Simulation summary

[HSE06 hybrid DFT] TaWNb4 [Cmmm]: density of electronic states g(E) within roughly 0.2 eV on either side of the Fermi level = 0.972 states/eV per atom
[DFT-LDA] D019 MoIr3, (0001)-plane biaxial strain: +1.5%: density of electronic states g(E) within roughly 0.2 eV on either side of the Fermi level = 0.579 states/eV per atom
[HSE06 hybrid DFT] VHf2NbC4 [Cmmm]: density of electronic states g(E) within roughly 0.2 eV on either side of the Fermi level = 0.314 states/eV per atom
[HSE06 hybrid DFT] Rh2AgGe [P4/mmm]: density of electronic states g(E) within roughly 0.2 eV on either side of the Fermi level = 0.398 states/eV per atom, ⟨v_F⟩ = 3.814 10⁵ m/s
[DFT (PBEsol)] Ti4Mo [I4/m]: density of electronic states g(E) within roughly 0.2 eV on either side of the Fermi level = 1.555 states/eV per atom
[DFT (PBEsol)] CaSn2As [P4/mmm]: density of electronic states g(E) within roughly 0.2 eV on either side of the Fermi level = 0.493 states/eV per atom
[DFT-LDA] Ti2MoB6 [P6/mmm]: density of electronic states g(E) within roughly 0.2 eV on either side of the Fermi level = 0.324 states/eV per atom
[r2SCAN meta-GGA] Mn2AlGe [I4mm], +2% uniaxial strain along [110], other dimensions held (remark: doubtful: the average over energy may be far from the value at the Fermi level itself, and can even change the other way): density of electronic states g(E) within roughly 0.2 eV on either side of the Fermi level = 0.609 states/eV per atom
[rSCAN] omega-phase titanium, uniaxial [1-100] strain of -2.4% (remark: doubtful: the average over energy may be far from the value at the Fermi level itself, and can even change the other way): density of electronic states g(E) within roughly 0.2 eV on either side of the Fermi level = 0.833 states/eV per atom
[r2SCAN meta-GGA] SrZnSi [I41md]: density of electronic states g(E) within roughly 0.2 eV on either side of the Fermi level = 0.419 states/eV per atom, direction-averaged Drude plasma frequency = 2.446 eV, ω_p (basal plane) = 2.920 eV, ħω_p,c = 0.946 eV, ρ × λ (directional average) = 32.38 10⁻¹⁶ Ω m², in-plane ρλ product = 22.84 10⁻¹⁶ Ω m²
[optB86b-vdW] RuAgO4 [I-4]: density of electronic states g(E) within roughly 0.2 eV on either side of the Fermi level = 0.833 states/eV per atom, spin polarisation near the Fermi level = 32.51 %, largest atomic spin magnetic moment = 0.275 μ_B
[rev-vdW-DF2] MgSn2Te3 [P-3m1]: density of electronic states g(E) within roughly 0.2 eV on either side of the Fermi level = 0.018 states/eV per atom